First-principles data

Q: What does DFT (r2SCAN) give for Ru_Mo substitutional defect at the coincidence-site interface of tetragonal-phase MoSi₂(110) and Ti-terminated TiN(111) (most stable site, one solute atom per 0.71 nm², matched at 4:9 surface cells, rotated by 0.1°, TiN strained by 0.9% and 0.6%) (remark: an idealized interface, with no sites tried inside the TiN)?
A: The nearest Si neighbor distance of the Ru solute is 2.42 angstrom, the nearest Ti neighbor distance of the Ru solute is 2.56 angstrom, the nearest Mo neighbor distance of the Ru solute is 3.04 angstrom, the Bader charge of solute Ru is -1.07 e, the Hirshfeld spin moment of the Ru solute is 0.00 μB and the ruthenium solute atomic volume from Voronoi analysis is 13.4 Å³.